Calculated properties

| formula | space group | system | method | result |
|---|---|---|---|---|
| NbS | P-6m2 | S 2p3/2 core level | HSE | Fermi-referenced EB 163.64 eV |
| MoAl₁₂ | Im3̄, #204 | 3d core orbital of molybdenum, reference: molybdenum, in space group 229 | r²SCAN | Fermi-referenced EB 226.64 eV; chemical shift of the core level -1.26 eV; core-level shift in the initial-state approximation -1.22 eV; screening contribution to ΔEB -0.04 eV |
| CrPd₅As | P4/mmm, #123 | 2p core orbital of chromium, reference: chromium, in space group 229 | r²SCAN | Fermi-referenced EB 574.80 eV; chemical shift of the core level 0.54 eV; core-level shift in the initial-state approximation -1.78 eV; screening contribution to ΔEB 2.32 eV |
| hexagonal tricobalt nitride | - | 1s core orbital of nitrogen, reference: TiN, in space group 225 | r²SCAN | Fermi-referenced EB 398.28 eV; chemical shift of the core level 1.11 eV; core-level shift in the initial-state approximation 1.44 eV; screening contribution to ΔEB -0.33 eV |
| CaGa₃Al | I4mm, #107 | 2p core orbital of gallium, reference: gallium, in space group 64 | r²SCAN | Fermi-referenced EB 1116.44 eV; chemical shift of the core level 0.04 eV; core-level shift in the initial-state approximation 0.11 eV; screening contribution to ΔEB -0.07 eV |
| Ca₃Co₇B₂ | R3̄m, #166 | 2p core orbital of cobalt, reference: CoTe2, in space group 164 | r²SCAN | Fermi-referenced EB 778.07 eV; chemical shift of the core level 0.01 eV; core-level shift in the initial-state approximation 0.69 eV; screening contribution to ΔEB -0.68 eV |
| CoRu₃ | P6̄m2, #187 | 3d core orbital of ruthenium, reference: ruthenium, in space group 194 | r²SCAN | Fermi-referenced EB 279.96 eV; chemical shift of the core level -0.04 eV; core-level shift in the initial-state approximation -0.04 eV; screening contribution to ΔEB 0.00 eV |
| L12 Mn₃Ir | - | 2p core orbital of manganese, reference: ferromagnetic MnP, in space group 62 | r²SCAN | Fermi-referenced EB 638.92 eV; chemical shift of the core level 0.22 eV; core-level shift in the initial-state approximation -0.15 eV; screening contribution to ΔEB 0.37 eV |
| β-Mn-type Mo₃Al₂C | - | 1s core orbital of carbon, reference: graphite, in space group 194 | r²SCAN | Fermi-referenced EB 283.02 eV; chemical shift of the core level -1.38 eV; core-level shift in the initial-state approximation -0.06 eV; screening contribution to ΔEB -1.31 eV |
| Zr₃O₂ | R3̄c, #167 | 1s core orbital of oxygen | HSE | Fermi-referenced EB 531.32 eV |
| MnGa₄ | Im3̄m, #229 | 2p core orbital of manganese, reference: ferromagnetic MnP, in space group 62 | r²SCAN | Fermi-referenced EB 638.71 eV; chemical shift of the core level 0.01 eV; core-level shift in the initial-state approximation -0.21 eV; screening contribution to ΔEB 0.22 eV |